Computed values

| Compound | System | Method | Remark | Segregation energy ΔE_seg from a bulk Ru substitutional site (negative if bound) [eV] |
|---|---|---|---|---|
| Co at the Σ7 (21-30)[0001] symmetric tilt grain boundary in hcp Ru | substituting for Ru 2.0 Å from the boundary plane, one solute atom per 0.61 nm² | r²SCAN | this method missed its lab check | -0.29 |